First-principles data

r2SCAN+rVV10 predicts that CaSnS2 [P21/m] has a me* (4° from [001]) of 0.66 m₀ and an effective mass of electrons in the plane perpendicular to that direction of 0.17 m₀.

r²SCAN predicts that Cu5Ga [R32, #155] has an unscreened Drude plasma frequency ħω_p of 7.75 eV, a smallest eigenvalue of the unscreened plasma frequency tensor of 7.47 eV, a lowest bulk plasmon energy of 13.41 eV, a localized surface plasmon resonance quality factor −ε1/ε2 at 633 nm of 2.0, an αs (opaque sample) of 22 % and a luminous transmittance T_lum for a 10 nm thin film of 36 %.

r2SCAN+rVV10 gives 2H-NbTe2 a Drude plasma energy ħΩ_p of 1.52 eV, a Fermi velocity vF (rms) of 2.26 ×10⁵ m/s, an electrical resistivity times electron MFP of 50.9 ×10⁻¹⁶ Ω m², an ωp,min of 0.40 eV, a maximum Drude plasma frequency of 1.84 eV and a product of resistivity and electron mean free path along the most favourable axis of 35.0 ×10⁻¹⁶ Ω m².

r2SCAN+U predicts that FrMo2O6 [Fd-3m, #227] has a formation energy from the elements of -2.02 eV per atom.

r²SCAN predicts that Mg(NO3)3 [Cc, #9] has a magnesium electric field gradient (Vzz) of 0.31 ×10²¹ V/m², a η of the EFG at Mg of 0.65, a magnitude of the Mg quadrupole coupling constant of 1.50 MHz and a highest zero-field quadrupole resonance frequency of the Mg nuclei of 0.422 MHz.

r²SCAN predicts that Ca4Ag [I-42d] has a cell volume per atom of 37.6 Å3/atom.

r2SCAN+SOC gives TaHS2 [R3m] a VB spin splitting of 3 meV and a conduction-band spin splitting of 180 meV.

r²SCAN gives LiAcAsH [P4/nmm] a shortest Ac–H distance of 2.58 Å and a shortest Li–As distance of 2.66 Å.

r²SCAN gives Pd5Cu3 [Cmmm] an ε1 at 633 nm of -12 and an imaginary part of the dielectric function at 633 nm of 18.

r²SCAN gives La8GaGe2 [C2/m, #12] a local magnetic moment on Ge of -0.04 μB.

r²SCAN predicts that MoNiIr [P21/m] has an ε2 at 3 eV excluding the intraband (Drude) term of 31 and an ε2 at 5 eV excluding the intraband (Drude) term of 11.

r2SCAN shifted to the HSE06 gap predicts that Ti2O(PO4)2·H2O [P21] has a static refractive index n(0) of 1.88, an electronic part of the relative permittivity (εel) of 3.53, a refractive index at 589 nm of 1.93, an optical anisotropy Δn in the long-wavelength limit of 0.042, a Δn at 589 nm of 0.050 and an Abbe number Vd of 25.

r²SCAN predicts that SrMgCu2H6 [C2/c, #15] has an electron m* at 7° relative to the a–b plane normal of 0.19 m₀, an electron effective mass along the b axis of 0.42 m₀ and an effective mass of electrons at an angle of 7° to the crystallographic a axis of 0.98 m₀.

HSE gives BaAu2GeSeS3 [P1, #1] a calculated smallest valence-to-conduction band separation at the same k-point of 1.57 eV, a calculated E_gap with SO coupling of 1.44 eV and a calculated lowest direct bandgap including spin-orbit interaction of 1.54 eV.

r²SCAN gives Y3Ga4Si2 [C2/m, #12] an ε1 at 633 nm of 4.8 and an imaginary part of the dielectric function at 633 nm of 32.

r2SCAN+rVV10 gives Ba6PdPt2 [P-31m, #162] an electron occupation of the 5p subshell per barium atom of 6.0, an occupied Ba 5p band centre relative to EF of -14.18 eV, an electron occupation of the 4d subshell per palladium atom of 9.7, an occupied Pd 4d band centre relative to EF of -2.89 eV, an electron occupation of the 5d subshell per platinum atom of 9.5 and an occupied Pt 5d band centre relative to EF of -3.02 eV.